Computed values

According to DFT (PBE), a 2D form of Ga3As2N (at the lattice parameters of Ga3P2N) has an IP of 4.69 eV. At the PW91 level, CoPtSi4 in I41/amd shows a density of electronic states g(E) within roughly 0.4 eV on either side of the Fermi level of 0.208 states/eV per atom. According to DFT (PBEsol), AlB2-type hafnium diboride has a softest optical mode frequency at q = 0 (negative if unstable) of 451.4 cm⁻¹. According to DFT (PBEsol), CsSnClI2 in Pmmm has an incompressibility of 19 GPa. According to PBE+D3(BJ), TaMo3S8 in P-6m2 has an atomic volume of 17.6 A^3/atom. At the DFT (PBEsol) level, NbV3O8 in P2/m (+2.4% shear deformation between [100] and [010]) shows a density of electronic states g(E) within roughly 0.4 eV on either side of the Fermi level of 0.496 states/eV per atom, a spin polarization near EF of 82.55 %, a largest local spin magnetic moment μ_spin of 1.060 Bohr magnetons, a strain energy Es of 2.103 meV per atom and a shearing stress of 2.740 GPa. At the DFT (PBEsol) level, In3Ga5N4As4 in P3m1 shows a calculated VBM–CBM gap of 0.00 eV. At the MACE-MPA-0 (machine-learned potential) level, Pt3In5Al in P3m1 shows an elastic stiffness coefficient c44 of 21.90 GPa. According to DFT-LDA, selenium in P3121 (+1.5% biaxial strain parallel to (0001), zero out-of-plane strain) has a directionally averaged hole effective mass (harmonic mean) of 0.241 m_e. In the lab, unstrained Se (trigonal, P3121) shows a hole mass of 1.4 m_e (density-of-states). At the MACE-MPA-0 (machine-learned potential) level, Y2Sc2AlN5 in R3m shows a softest optical mode frequency at q = 0 (negative if unstable) of 99.55 cm⁻¹. At the r2SCAN meta-GGA level, TiWRu2 in P4/mmm (-4.5% biaxial strain parallel to (001), zero out-of-plane strain) shows a calculated VBM–CBM gap of 0.00 eV. At the PET-MAD-S 1.6 (machine-learned potential) level, Ta5HfC3Si3 in Cm (-1% (001) biaxial strain) shows an atomic volume of 13.9 A^3/atom. At the GFN1-xTB (tight binding) level, InGaP2 in P3m1 (+1.6% biaxial strain parallel to (0001), zero out-of-plane strain) shows a strain energy Es of 6.024 meV per atom and an average in-plane stress (tensile positive) of 2.429 GPa. According to GW (G₀W₀@LDA), B1 strontium sulfide has a calculated VBM–CBM gap of 4.24 eV. When it is measured, the band gap is 4.1 eV (298 K). According to PW91+U, BaCuF2Cl2 in R-3m has a largest local spin magnetic moment μ_spin of 0.561 Bohr magnetons. According to r2SCAN meta-GGA, VC2 in P6/mmm (at the lattice parameters of VB2) (remark: doubtful) has an average Fermi velocity of 4.644 10⁵ m/s. At the rigid-ion Morse (force field) level, Ca2TiSnO6 in P4/mmm (under 9 GPa) shows an atomic volume of 11.6 A^3/atom. According to DFT-LDA, ZnGeN2 in P3m1 (+2.25% biaxial strain in the (0001) plane) has a strain energy Es of 12.86 meV per atom and an average in-plane stress (tensile positive) of 8.060 GPa. According to rSCAN, cubic BaTiO3 in Pm-3m has an electron band mass of 0.63 m_e. Experiment gives BaTiO3 (P4mm) an electron mass of 6.5 m_e. According to DFT-LDA, Ti4In2CN in P-3m1 (remark: doubtful: it includes the strain energy of another functional's geometry) has a formation energy per atom of -1.07 eV/atom. At the PBE+D3(BJ) level, Nb2W2Se7Te in P3m1 shows a D_calc of 8.128 g cm⁻³, a mean NN distance of 2.581 Å, a lattice constant a of 3.377 Å, a unit-cell parameter c of 25.53 Å and a ⟨d⟩ from the Nb site to its 6 NNs of 2.586 Å. According to DFT (PBEsol), Nb2CN in R-3m has a lattice constant a of 3.127 Å, a unit-cell parameter c of 15.34 Å, a D_calc of 8.122 g cm⁻³ and a mean NN distance of 2.187 Å. According to MACE-MPA-0 (machine-learned potential), Ni4GaAl7 in R3m has an atomic volume of 15.2 A^3/atom. According to DFT-LDA, TaWNb in Amm2 (remark: doubtful: it includes the strain energy of another functional's geometry) has a formation energy per atom of -0.03 eV/atom.